[GGA-PBEsol] SrCaW₂S₆ (P4/mmm): lattice constant a = 4.700 Å, lattice constant c = 9.372 Å, density = 5.516 g/cm³, mean distance to the nearest neighbour = 2.518 Å
[r²SCAN] In₂Ga₃Al₃N₈ (Pm), Pm order with 60% unlike pairs: lattice constant a = 5.605 Å, lattice constant b = 3.238 Å, lattice constant c = 10.61 Å, density = 5.451 g/cm³, mean distance to the nearest neighbour = 1.931 Å, β of the conventional cell = 90.02 °
[GGA-PBE] TaNbAsP (Imm2): lattice constant a = 3.375 Å, lattice constant b = 3.435 Å, lattice constant c = 11.58 Å, density = 9.392 g/cm³, mean distance to the nearest neighbour = 2.562 Å, shortest distance from Ta to its first shell of neighbours = 2.569 Å
[GGA-PBEsol] SrCaTiMnO₆ (Pmmm): lattice constant a = 3.825 Å, lattice constant b = 5.360 Å, lattice constant c = 5.373 Å, density = 4.921 g/cm³, mean distance to the nearest neighbour = 2.042 Å, shortest distance from Ti to its first shell of neighbours = 1.913 Å
[GGA-PBEsol] GeSi₅ (C2/m), +3.6% biaxial strain in the (100) plane: lattice constant a = 14.10 Å, lattice constant b = 3.993 Å, lattice constant c = 9.550 Å, density = 2.757 g/cm³, mean distance to the nearest neighbour = 2.384 Å, shortest distance from Ge to its first shell of neighbours = 2.426 Å
[GGA-PBE] CrNiAg₄ (P6₂22): lattice constant a = 4.964 Å, lattice constant c = 14.30 Å
[GGA-PBEsol] CdCuZnTe₃ (Imm2): lattice constant a = 4.276 Å, lattice constant b = 4.308 Å, lattice constant c = 18.58 Å, density = 6.056 g/cm³, mean distance to the nearest neighbour = 2.607 Å, shortest distance from Cd to its first shell of neighbours = 2.784 Å
[GGA-PBE] GeSiO₄ (C2): lattice constant a = 5.045 Å, lattice constant b = 8.994 Å, lattice constant c = 8.531 Å, density = 2.827 g/cm³, mean distance to the nearest neighbour = 1.657 Å, β of the conventional cell = 91.33 °